| Formula | System | Theory | Remark | ¹⁷O C_Q [MHz] | EFG asymmetry parameter η |
|---|---|---|---|---|---|
| amorphous InGaZnO4 (cooled at 3 K/ps) | O atom (bonded to 1 In and 3 Ga; to 1 In and 2 Ga without the defect; 2.40 Å from the defect) at interstitial H (charge -1; as H on metal; nearest metals Ga at 1.7 Å, Zn at 1.8 Å, Ga at 2.5 Å, In at 2.9 Å and In at 3.2 Å) | r2SCAN | such values missed their lab check; a learned potential made the glass; usually not the lowest form at this charge | -3.68 | 0.55 |